crystal	symmetry	case	functional	remark	result
(100) Cu$_{2}$CaGeSe$_{4}$ surface	I$\bar{4}$2m	d$_{slab}$ = 6.1 Å	PBEsol	-	calculated lowest direct bandgap 0.903 eV
SnLa$_{3}$O$_{3}$	P$\bar{1}$	As atom occupying an O lattice site (site 3 of 3), 1 out of 12	HSE06	-	density of states N(E) averaged over approximately E$_{F}$ ± 0.4 eV 0.152 states/eV per atom
(11$\bar{2}$0) Al$_{3}$CuPd$_{2}$ surface	P$\bar{3}$m1	d$_{slab}$ = 8.5 Å	r²SCAN	-	density of states N(E) averaged over approximately E$_{F}$ ± 0.2 eV 0.352 states/eV per atom
Mo3Al2C	P4132	P substituting for C, 1 in 4	r2SCAN+D3(BJ)	-	substitution energy 0.0 eV
(010) BaPt$_{2}$GeBi surface	P2$_{1}$/m	d$_{slab}$ = 9.3 Å	PBEsol	-	density of states N(E) averaged over approximately E$_{F}$ ± 0.2 eV 0.496 states/eV per atom
Zn$_{2}$Ni$_{3}$Y	Cmmm	La atom occupying an Y lattice site, 1 out of 6	r²SCAN	-	density of states N(E) averaged over approximately E$_{F}$ ± 0.4 eV 0.584 states/eV per atom
MoNb$_{2}$N$_{3}$	P$\bar{6}$m2	neutral Mo-on-Nb antisite defect (site 2 of 3), 48-site supercell, all Δμ = 0 relative to the elemental phases	r²SCAN	-	formation energy E$_{f}$ 2.0 eV
B$_{7}$N$_{4}$P$_{3}$	Imm2	-	GFN1-xTB (tight binding)	-	bulk modulus B 257 GPa
ZrMoGe	Pnma	(100) surface, 7.0 Å film	HSE06	-	work function 2.8 eV
Zn$_{2}$Ni$_{6}$C	Fm$\bar{3}$m	Al atom occupying a Zn lattice site, 1 out of 8	HSE06	doubtful: it includes the strain energy of another functional's geometry	substitution energy -1.1 eV
(010) Ag$_{2}$CaGeF$_{8}$ surface	Cmmm	d$_{slab}$ = 3.8 Å	MS-B86bl	doubtful: it includes the strain energy of another functional's geometry	E$_{surf}$ 0.0 J m-2
Bi5SbS3Te6	-	neutral Bi-on-S antisite (site 2 of 3) in a sheet, 30-atom cell, from the pure elements	PBEsol	-	formation energy E$_{f}$ 1.3 eV